DFT results

Crystal, Symmetry, Theory, Remark, Result
ScCd2NbO6, P4/mmm, PW91, doubtful, electronic DOS in a window of about ±0.2 eV centered on the Fermi energy 0.035 states/eV per atom
Ru3Ga, Fm-3m, LDA, -, electronic DOS in a window of about ±0.2 eV centered on the Fermi energy 1.114 states/eV per atom; average vF 2.049 10⁵ m/s; spin polarization near the Fermi level -2.18 %; largest on-site spin moment 0.696 μ_B